Simulation summary

The reaction 1/2 Cl2(g) → Cl(surface) on clean p(2×2)-reconstructed Si(100) surface with asymmetric (buckled) dimers after uptake of 5.1 Cl atoms/nm² (surface unit cell of 1.18 nm²) was studied in r²SCAN+rVV10 (remark: this method missed its lab check on metals), where its mean energy change of the reaction on going from zero to this coverage equals -2.84 eV and its mean reaction energy between 3.4 nm⁻² and this coverage equals -2.87 eV. cubic SnP was studied in RPBE, where its cell parameter a equals 5.6343 angstrom. In experiments on it, a = 5.536 Å (NaCl type, high-pressure phase quenched to ambient, powder X-ray diffraction). Within HISS, an O vacancy holding one H in amorphous In2O3 (remark: a learned potential made the glass; not checked against measurements) is found to have a standard deviation over vacancy sites of the energy change per H on trapping H from H2 gas, charge 0 for the empty and +1 for the filled vacancy, Fermi level at the conduction band minimum (CBM) of 0.42 eV and a standard deviation over vacancy sites of the energy change per H on trapping H from H2 gas, charge +2 for the empty and +1 for the filled vacancy, Fermi level at the conduction band minimum (CBM) of 0.38 eV. Tricarbonyl(1,3-cyclohexadiene)ruthenium adsorbed on a full inhibitor layer of bis(dimethylamino)dimethylsilane (bound by SiMe2(NMe2)2 → SiC4H12N* + C2H6N*; 1.1 per nm²), less one molecule per cell, on TiN(100) (clean surface) (1.78 nm² surface unit cell) was studied in r²SCAN+rVV10, where its closest approach of the molecule's O to any surface Ti atom equals 2.40 angstrom, its height of the precursor Ru atom above the topmost heavy atom of the undisturbed layer equals 1.2 angstrom and its total Bader charge of the adsorbed molecule equals -0.18 e. Within r²SCAN, an In atom (bonded to 5 O; 2.70 Å from the defect) at an O vacancy (charge 0; the missing O was bonded to 3 In and 1 Ga; nearest metals In at 1.5 Å, Ga at 1.8 Å, In at 2.6 Å, In at 2.7 Å and Ga at 3.2 Å) in amorphous InGaZnO4 of low density (5.53 g/cm³) (remark: not checked against measurements; a learned potential made the glass; includes a lasting rearrangement of the glass; with the core hole its sign may differ) is found to have an initial-state ΔBE(In 1s) vs. the In mean in the defect-free film of 0.08 eV and an initial-state ΔBE(In 1s) vs. the same atom without the defect of 0.23 eV. gaseous Ge(SiH3)3 (name: tris(silyl)germanium) was studied in ωB97M-V//ωB97X-D3(BJ) (remark: not checked against measurements), where its vertical IP equals 7.60 eV, its ionization energy (adiabatic) equals 7.03 eV, its EA_v equals 1.62 eV, its adiabatic electron affinity (EA_a) equals 2.55 eV and its E(neutral) − E(anion) at the anion's equilibrium geometry equals 3.42 eV. The reaction Si-Si + H2O → Si-OH + H-Si of one molecule with one Si-Si bond in hydrogenated amorphous silicon, with 10% H (modelled as H12Si108) (at one 2.45 Å bond picked for a low transition state, with the attacked Si bonded to 1 H and 3 Si, and the leaving Si to 4 Si at angles of 109°, 119° and 122° to the bond) was studied in PBE0-D3(BJ) on r²SCAN+rVV10 geometries (remark: a learned potential made the glass), where its computed supercell bandgap at the Γ point prior to insertion of the molecule equals 2.33 eV, its computed band gap E_g of the simulation cell (Γ point, pre-reactive complex) equals 2.31 eV, its computed E_g (Γ point, TS) equals 2.09 eV and its computed zone-center band gap of the reacted supercell equals 2.33 eV. Within r²SCAN, interstitial Ti in rhombohedral LaAlO3 (space group R-3c) (remark: the spin is unsure; a lower state may be missing; the guest may have taken a host atom's site) is found to have an unpaired electron count at charge +4 of 0.0. interstitial N at the coincidence interface of Si-terminated CoSi2(111) with β-Si3N4(0001) (one solute atom per 0.49 nm², matched at 4:1 surface cells, rotated by 0°, Si3N4 strained by -1.2% and -1.2%) was studied in GGA-PBEsol (remark: the same calculation in r2SCAN missed its lab check; an idealized interface, with no sites tried inside the Si3N4; the fracture surfaces are metastable), where its solute-induced change in the work of separation per solute atom in the Rice-Wang model, solute on the CoSi2 side after fracture (negative = embrittling) equals 0.63 eV. the CF3CH2⁺ (rearranged structure) + CF3⁻ ion-pair channel of electron collisions with CF3CH2CF3 in the gas phase (parent molecule: 1,1,1,3,3,3-hexafluoropropane) was studied in r²SCAN-D4//ωB97X-D3(BJ) (remark: not checked against measurements), where its thermochemical threshold at 0 K equals 11.35 eV. Within transition-state theory on HSE06-D3(BJ)//r²SCAN+rVV10, the reaction O-H* + RuO4 → O-RuO3(OH)* on α-cristobalite SiO2(101) with 4.9 single silanols per nm² (1.63 nm² cell, gas at 10 Pa) (remark: r2SCAN+rVV10 missed its lab check on sticking probabilities; its electronic state is in doubt; the product can fall back, so it assumes a further step that takes 1 s) is found to have a log10(net TOF / s⁻¹) at 150 °C, without competing reactions of -20.6, a log10(net TOF / s⁻¹) at 250 °C, without competing reactions of -19.1, a log10(net TOF / s⁻¹) at 350 °C, without competing reactions of -18.0 and a log10(net TOF / s⁻¹) at 450 °C, without competing reactions of -17.2. Within r²SCAN, an O atom (neighbours Ga at 1.89 Å (which has 4 O), Ga at 1.95 Å (3 O), Ga at 2.02 Å (5 O); 2.61 Å from the defect) at an O vacancy (charge +1; the missing O was bonded to 3 Ga; nearest metals Ga at 1.8 Å, Ga at 2.2 Å, Ga at 2.2 Å, Ga at 2.7 Å and Ga at 3.4 Å) in a-In-Ga-O (cation ratio In:Ga = 1:5) (remark: a learned potential made the glass; this form is never the stable one in HSE06) is found to have an atomic s spin population ρ_s in the PAW sphere of 0.009 electrons and a l = 1 projected spin population in the atom's PAW augmentation sphere of 0.049 electrons.